When Cu substituting for Pt (6-fold site) in LaPt5 [P6/mmm] (6.67% Cu) is calculated with PBE, the density of states within about 0.4 eV of the Fermi level is 0.672 states/eV per atom.
We ran RPBE on Ru$_2$Ni [P$\bar{3}$m1] and found that its density of states within about 0.4 eV of the Fermi level is 1.305 states/eV per atom.
We ran MS2 on a neutral Ru-on-Ta antisite in TaRuCo$_2$ [P4/mmm] (32 atoms per supercell) and found that its density of states within about 0.4 eV of the Fermi level is 0.808 states/eV per atom.
We ran PBEsol on Au substituting for Ni in Ni3Si [R-3m] (under +1.2% of biaxial strain in the (111) plane, 8.33% Au) and found that its density of states within about 0.4 eV of the Fermi level is 0.463 states/eV per atom.
We ran LDA on Pd replacing Ni in FeCoPtNi [Pmmm] (12.5% Pd doping) and found that its density of states within about 0.4 eV of the Fermi level is 0.913 states/eV per atom, its spin polarisation near the Fermi level is -38.06 %, its net spin moment of the cell is 43.64 μB and its largest spin moment on one atom is 2.886 μB.
When MgMn$_6$AlGa$_2$As$_3$ [P$\bar{6}$m2] is calculated with LAK, the density of states within about 0.4 eV of the Fermi level is 0.482 states/eV per atom, the spin polarisation near the Fermi level is -11.18 % and the largest spin moment on one atom is 2.708 μB.
We ran PBE on a neutral N interstitial in Zr2Al [I4/mcm] (24-atom cell) and found that its density of states within about 0.4 eV of the Fermi level is 0.963 states/eV per atom.
When a neutral interstitial B atom in orthorhombic PtSi (32 atoms per supercell) is calculated with LDA, the density of states within about 0.4 eV of the Fermi level is 0.274 states/eV per atom.
When In substituting for Si (site 3 of 3) in Mo2Si3C5 [R3m] (1 in 12) is calculated with AM05, the density of states within about 0.4 eV of the Fermi level is 0.343 states/eV per atom.
When a neutral Sn vacancy (next to 6 Ag and 3 Sc) in ScAgSn [P31m] (27 atoms per supercell) is calculated with r2SCAN+D3(BJ)-ATM, the density of states within about 0.4 eV of the Fermi level is 0.333 states/eV per atom.
When a neutral Al vacancy in Zr4Al2CO [P-3m1] (32-atom cell) is calculated with PBE, the density of states within about 0.4 eV of the Fermi level is 0.507 states/eV per atom.
We ran PBEsol on Bi substituting for Si in B20 NiSi [P213] (12.5% Bi) and found that its density of states within about 0.4 eV of the Fermi level is 0.414 states/eV per atom.
When a neutral B vacancy in CrB-type MoB (28 atoms per supercell) is calculated with r2SCAN, the density of states within about 0.4 eV of the Fermi level is 0.406 states/eV per atom.
We ran rev-vdW-DF2 on Sb replacing Pt in TiPtS$_2$Se$_2$ [P$\bar{3}$m1] (1/4 substitution) (remark: doubtful) and found that its density of states within about 0.4 eV of the Fermi level is 0.306 states/eV per atom.
We ran PBE+D3(BJ) on a Br_S center (site 1 of 4) in Mo₃ReS₈ [Pmm2, orthorhombic] (with 3.12% bromine) and found that its density of states within about 0.4 eV of the Fermi level is 0.308 states/eV per atom.
We ran PBE on Si$_2$GeC [P$\bar{4}$m2] and found that its density of states within about 0.4 eV of the Fermi level is 0.186 states/eV per atom and its highest zone-centre vibration of the computed cell is 603.6 cm⁻¹.
When As replacing S in SnPtSSe$_3$ [P3m1] (1/4 substitution) is calculated with PBE+D3(BJ), the density of states within about 0.4 eV of the Fermi level is 0.198 states/eV per atom.
We ran revTPSS on Hf2ZrTi3C2N4 [Amm2] (remark: doubtful: the k-mesh, or the interpolation on it, may be too coarse) and found that its density of states within about 0.4 eV of the Fermi level is 0.310 states/eV per atom.
When Y2Re4Si2BC [C2/m] is calculated with r2SCAN+rVV10, the density of states within about 0.4 eV of the Fermi level is 0.440 states/eV per atom.
We ran r2SCAN on TiWAl$_6$ [C2/m] and found that its density of states within about 0.4 eV of the Fermi level is 0.244 states/eV per atom.
When ZrTiSiGe [Pm] is calculated with r2SCAN, the density of states within about 0.4 eV of the Fermi level is 0.384 states/eV per atom.
When Bi replacing Si in NiSi$_2$ [Fm$\bar{3}$m] (12.5% Bi doping) is calculated with LDA, the density of states within about 0.4 eV of the Fermi level is 0.350 states/eV per atom.
When a neutral I vacancy in Hf$_2$Si$_2$PI [P4mm] (24 atoms per supercell) is calculated with PBE, the density of states within about 0.4 eV of the Fermi level is 0.364 states/eV per atom.
We ran PBEsol on TiMo$_3$Fe$_8$ [P3m1] and found that its density of states within about 0.4 eV of the Fermi level is 1.381 states/eV per atom.
We ran PBEsol on a neutral interstitial O atom in NbP [P$\bar{6}$m2] (36 atoms per supercell) and found that its density of states within about 0.4 eV of the Fermi level is 0.271 states/eV per atom.
When P replacing C (next to 3 Mo and 1 Si) in MoSiC$_2$ [P6$_3$mc] (1/16 substitution) is calculated with PBE (remark: doubtful: the average over energy may be far from the value at the Fermi level itself, and can even change the other way), the density of states within about 0.4 eV of the Fermi level is 0.456 states/eV per atom.
We ran LDA on Mo$_5$Ge$_3$ [I4/mcm] and found that its density of states within about 0.4 eV of the Fermi level is 0.619 states/eV per atom.
We ran PBEsol on Ta2MoCo9 [R-3m] and found that its density of states within about 0.4 eV of the Fermi level is 0.981 states/eV per atom.
We ran PBEsol on PtAu [P4/mmm] and found that its density of states within about 0.4 eV of the Fermi level is 0.832 states/eV per atom.
When a two-dimensional structure of WMoTe$_4$ is calculated with PBEsol, the density of states within about 0.4 eV of the Fermi level is 0.248 states/eV per atom.
When Cl replacing S in a sheet of HfSnS$_2$Se$_2$ (12.5% Cl doping) is calculated with LDA, the density of states within about 0.4 eV of the Fermi level is 0.112 states/eV per atom.
We ran r2SCAN+rVV10 on PtTe2 [P-3m1] (remark: doubtful) and found that its density of states within about 0.4 eV of the Fermi level is 0.347 states/eV per atom.